Computed values

beta-gallium(III) oxide, Re_Ga defect, charge +1, spin 3/2, on the Ga site with 6 O at a mean 2.00 Å, about Cs symmetry, nucleus: Ga with 4 O at 1.83 to 1.86 Å, 3.39 Å from the atom with the most spin, mean of 2 alike by HSE06 (remark: the isotropic part lacks core polarization) => ⁶⁹Ga A-tensor eigenvalue of least magnitude 19.9 MHz, middle principal value of A(⁶⁹Ga) by magnitude 20.1 MHz, ⁶⁹Ga A-tensor eigenvalue of largest magnitude 23.7 MHz